[hybrid DFT (HSE06)] Sn2Au3Pd2(100) (space group C2/m), film thickness 9.2 Å: WF = 4.6 eV
[DFT (r2SCAN)] BaSi(010) (space group Pnma), film thickness 4.1 Å: WF = 2.0 eV
[DFT (PBEsol)] LaRuFeSi2 (space group I-4m2), (100) surface, 6.2 Å film: WF = 4.0 eV
[hybrid DFT (HSE06)] Zn3Rh4Sb(100) (space group I4/mmm), film thickness 4.3 Å: WF = 4.7 eV
[SCAN+rVV10] In2Te(100) (space group Cmcm), film thickness 4.3 Å: WF = 4.5 eV
[r2SCAN+D3(BJ)-ATM] Ba2Ir3O8 (space group C2/m), (110) surface, 16.7 Å film: WF = 3.5 eV
[hybrid DFT (HSE06)] ZrSc5N6(010) (space group C2/m), film thickness 14.3 Å: WF = 2.0 eV
[hybrid DFT (HSE06)] Cu3Au-type InPt3(311), film thickness 7.2 Å: WF = 4.9 eV
[MS-B86bl] Al2AgMn(110) (space group P4/mmm), film thickness 3.9 Å: WF = 4.2 eV
[DFT (PBEsol)] In5Ir2, (001) film, ~11 Å thick, outermost In replaced by Ga: WF = 4.3 eV
[DFT (r2SCAN)] TaIrRh (space group P63/mmc), (10-10) surface, 11.4 Å film: WF = 3.9 eV
[DFT (LDA)] CoRuZrHf(110) (space group F-43m), film thickness 9.0 Å: WF = 3.9 eV